DFT results

| formula | space group | functional | remark | result |
|---|---|---|---|---|
| Ga2Si2O7 | P21/c | r2SCAN | - | energy relative to the most stable decomposition products 54 meV/atom |
| Ca3SiO5 | P4/nmm | r2SCAN | - | energy relative to the most stable decomposition products 19 meV/atom |
| Nb6In3C4 | P-6m2 | r2SCAN | - | energy relative to the most stable decomposition products 1 meV/atom; DOS at the Fermi level 0.36 per eV per atom |
| SnGe2Si | Pc | r2SCAN | with spin-orbit coupling | energy relative to the most stable decomposition products 41 meV/atom |
| HfTa9O25 | P-1 | r2SCAN | - | energy relative to the most stable decomposition products 45 meV/atom |
| samarium tantalum oxynitride | Pmn2_1 | r2SCAN | - | energy relative to the most stable decomposition products 18 meV/atom |
| Zn8FeGa3O9N3 | P1 | r2SCAN | - | energy relative to the most stable decomposition products 47 meV/atom; E_coh 4.04 eV atom⁻¹; DOS at the Fermi level 0.12 per eV per atom |
| La3RuIr2In3 | P-62m | r2SCAN | - | energy relative to the most stable decomposition products 23 meV/atom; DOS at the Fermi level 0.81 per eV per atom |
| SrCaBe2O4 | Pc | r²SCAN+rVV10 | - | energy relative to the most stable decomposition products 44 meV/atom |
| Ga3SbBr6 | P21 | r²SCAN+rVV10 | - | energy relative to the most stable decomposition products 35 meV/atom |
| PbMgTeO6 | P42nm | r2SCAN | - | energy relative to the most stable decomposition products 22 meV/atom |
| Na5Li(C2O4)3 | P-1 | r²SCAN+rVV10 | - | energy relative to the most stable decomposition products 37 meV/atom |
| Li6Be2O5 | P-1 | r2SCAN | - | energy relative to the most stable decomposition products 29 meV/atom |
| TlSb3(N3)12 | P1 | r²SCAN+rVV10 | with spin-orbit coupling | energy relative to the most stable decomposition products 648 meV/atom |
| Sc5Hf6N12 | P-3m1 | r2SCAN | - | energy relative to the most stable decomposition products 122 meV/atom; E_coh 6.98 eV atom⁻¹; DOS at the Fermi level 0.15 per eV per atom |
| LiCa6LaTi8O24 | Pm | r2SCAN | - | energy relative to the most stable decomposition products 11 meV/atom |
| NaPdIn2Pb2 | Cmcm | r2SCAN | with spin-orbit coupling | energy relative to the most stable decomposition products 71 meV/atom |
| Th2Ge3Te | Ama2 | r2SCAN | - | energy relative to the most stable decomposition products 9 meV/atom; DOS at the Fermi level 0.16 per eV per atom |
| Nb4MoO13 | Pm | r2SCAN | - | energy relative to the most stable decomposition products 18 meV/atom |
| Co3Ni2Ga4Ge2 | Immm | r2SCAN | - | energy relative to the most stable decomposition products 118 meV/atom; E_coh 4.02 eV atom⁻¹; DOS at the Fermi level 0.29 per eV per atom |
| Mg4W3Mo2N10H2 | P6_3/mmc | r²SCAN+rVV10 | - | energy relative to the most stable decomposition products 0 meV/atom; E_coh 5.63 eV atom⁻¹ |
| Ti5Ta3Al2B8C2 | P6_3/mmc | r2SCAN | - | energy relative to the most stable decomposition products 38 meV/atom |
| Pt2GeAsS2 | P2_1 | r2SCAN | with spin-orbit coupling | energy relative to the most stable decomposition products 58 meV/atom |
| SnNbO3F | P21/c | r²SCAN+rVV10 | - | energy relative to the most stable decomposition products 2 meV/atom |
| TlCuGaO4 | P2_1/m | r2SCAN | with spin-orbit coupling | energy relative to the most stable decomposition products 31 meV/atom |
| Mg13TeS12 | C2/m | r2SCAN | - | energy relative to the most stable decomposition products 31 meV/atom |
| K2Pt2In | P-3m1 | r²SCAN+rVV10 | with spin-orbit coupling | energy relative to the most stable decomposition products 94 meV/atom |
| NaHf2Ta2Al13Si | P4/nmm | r2SCAN | - | energy relative to the most stable decomposition products 15 meV/atom; DOS at the Fermi level 0.17 per eV per atom |
| CaNb2O6 | P21/c | r2SCAN | - | energy relative to the most stable decomposition products -31 meV/atom |
| MnGaO3 | P-1 | HSE06 | - | energy relative to the most stable decomposition products 0 meV/atom |
| K3Nb2O6F | I4/mmm | r2SCAN | - | energy relative to the most stable decomposition products 8 meV/atom |
| Cs2SrTaO4F | Cmcm | r2SCAN | - | energy relative to the most stable decomposition products -15 meV/atom |